First-principles data

LiAg2AsO4 in I-4, No. 82 | DFT (r2SCAN) | quadrupole coupling size (As): 1.96 MHz | highest NQR line (As): 0.978 MHz | field gradient Vzz (O): 11.7 ×10²¹ V/m² | field gradient's asymmetry (O): 0.08 | quadrupole coupling size (O): 7.27 MHz | highest NQR line (O): 2.18 MHz
Sc3Zn4In2 in C2/m, No. 12 | DFT (r2SCAN) | electrons per atom (filled shells, In 5p): 3.2 | band centre from the Fermi level (filled shells, In 5p): -2.28 eV
NaGa(CO3)2 in R-3 | r2SCAN shifted to the HSE06 gap | refractive index at 589 nm (across c): 1.74 | refractive index at 589 nm (along c): 1.53
Ba4CaCu2Cr4F28 in C2, No. 5 | r2SCAN+U | hole mass (along b): 44 m_e
La4Pd3Bi8 in P-4m2, No. 115 | r2SCAN+rVV10 | interband ε2 (0.5 eV): 89 | interband ε2 (0.75 eV): 44 | interband ε2 (1 eV): 29 | interband ε2 (1.25 eV): 16 | interband ε2 (1.5 eV): 10 | interband ε2 (2 eV): 10
LiSiB6 in Cmce, No. 64 | DFT (r2SCAN) | bulk over shear modulus: 1.12 | longitudinal sound speed: 12.5 km/s | transverse sound speed: 7.98 km/s | mean sound speed: 8.77 km/s | Debye temperature: 1264 K | minimum lattice thermal conductivity: 3.7 W/(m K)
YPdAs2 in I4/mmm | DFT (r2SCAN) | plasma frequency: 4.03 eV | rms Fermi velocity: 4.50 ×10⁵ m/s | resistivity times mean free path: 15.4 ×10⁻¹⁶ Ω m² | lowest plasma frequency: 2.60 eV | highest plasma frequency: 4.58 eV | resistivity times mean free path along best axis: 12.6 ×10⁻¹⁶ Ω m²
VPt9Ga2 in P4/mmm, No. 123 | DFT (r2SCAN) | plasma frequency: 3.69 eV | rms Fermi velocity: 3.36 ×10⁵ m/s | resistivity times mean free path: 13.2 ×10⁻¹⁶ Ω m² | lowest plasma frequency: 3.23 eV | highest plasma frequency: 3.90 eV | resistivity times mean free path along best axis: 11.9 ×10⁻¹⁶ Ω m²
RuS3O9 in Cc | r2SCAN shifted to the HSE06 gap | refractive index at long wavelengths: 1.95 | electronic permittivity: 3.80 | refractive index at 589 nm: 2.07 | birefringence at long wavelengths: 0.350 | birefringence at 589 nm: 0.507 | Abbe number: 7.5
YBi15Ti12O48 in P1, No. 1 | DFT (r2SCAN) | mean electron effective mass: 1.40 electron masses
aluminum orthophosphate in P-1, No. 2 | DFT (r2SCAN) | mean electron effective mass: 0.67 electron masses
LiTiTe2 in P-3m1, No. 164 | DFT (r2SCAN) | absorption of a small sphere in water (400 to 700 nm): 9.8 μm²/μm³ | absorption of a small sphere in water (700 to 1350 nm): 6.8 μm²/μm³